Calculated properties

With r2SCAN+U and HSE06, we obtain for tetragonal InSnMoO₆ (P4₂nm) a k²_max (thickness-shear mode) of 0.1 %, a largest thin-film piezoelectric coefficient e31,f of 0.22 C/m² and a (e31,f²/ε)_max of 0.2 GPa.